* Cs2RbAg3P2 (R-3m): r²SCAN+rVV10 electron mass (in the ab plane) 0.40 m_e, electron mass (along c) 1.3 m_e
* KCd4As3 (R-3m): r²SCAN+rVV10 permittivity at 633 nm (ε1) 8.6, permittivity at 633 nm (ε2) 9.0
* tetragonal La<sub>2</sub>Pt<sub>3</sub>CuAs<sub>4</sub> (P-4m2): DFT (r2SCAN) unscreened plasma energy of free electrons 3.52 eV, least unscreened plasma energy over polarisations 2.36 eV, lowest plasmon 14.83 eV, sunlight absorbed by an opaque piece 47 %, daylight through a 10 nm film 28 %, width of hyperbolic range 0.00 eV
* monoclinic RbPd(SO<sub>4</sub>)<sub>2</sub> (C2/m): DFT (r2SCAN) hole mass (along b) 3.9 m_e, hole mass (along a) 12 m_e
* tetragonal BiPtScO<sub>6</sub> (P4<sub>2</sub>nm): DFT (r2SCAN) field gradient Vzz (Bi) 15.6 ×10²¹ V/m², field gradient's asymmetry (Bi) 0.59, quadrupole coupling size (Bi) 160 MHz, highest NQR line (Bi) 25.8 MHz, field gradient Vzz (Sc) 2.41 ×10²¹ V/m², field gradient's asymmetry (Sc) 0.83
* orthorhombic La<sub>2</sub>CuAg (Amm2): DFT (r2SCAN) formation energy -0.18 eV/atom
* Ca2ScIrO6 (P21/c): DFT (r2SCAN) calculated band gap with spin-orbit coupling 0.00 eV
* monoclinic NaSb (P2<sub>1</sub>/c): r²SCAN+rVV10 nearest neighbours (Sb–Sb) 2.85 Å, nearest neighbours (Na–Sb) 3.21 Å
* monoclinic KLaMnWO<sub>6</sub> (P2<sub>1</sub>): r²SCAN+U field gradient Vzz (K) -1.02 ×10²¹ V/m², field gradient's asymmetry (K) 0.32, quadrupole coupling size (K) 1.49 MHz, highest NQR line (K) 0.757 MHz, field gradient Vzz (La) -10.5 ×10²¹ V/m², field gradient's asymmetry (La) 0.05
* cubic NaRa<sub>4</sub>B<sub>3</sub>N<sub>6</sub> (Im-3m): r²SCAN shifted to the HSE06 gap refractive index at long wavelengths 2.01, electronic permittivity 4.04, refractive index at 589 nm 2.07, onset of direct absorption at 1 per μm 3.90 eV, calculated onset above band gap 1.40 eV, onset of direct absorption at 10 per μm 4.37 eV
* orthorhombic Tl<sub>2</sub>PdSe<sub>2</sub> (Pbam): r²SCAN+rVV10 interband ε2 (3 eV) 12, interband ε2 (5 eV) 7.3
* monoclinic BaPt<sub>2</sub>In<sub>2</sub> (C2/c): DFT (r2SCAN) mean Bader basin volume (Ba) 27.5 Å³, mean Bader basin volume (Pt) 26.5 Å³, mean Bader basin volume (In) 24.2 Å³